DFT results

Crystal & Symmetry & Functional & Birefringence & Refractive index \\
\hline
LiRaF3 & Pm-3m & HSE06, of the electrons alone, at long wavelengths & 0.000 & 1.570 \\